Calculated properties

Within DFT-r2SCAN, CsRb2Li3Sb2 (R-3m) is found to have a ΔH_f of -0.63 eV per atom.

LiAlF4 (Imm2) was studied in DFT-r2SCAN, where its ΔH_f equals -3.55 eV per atom.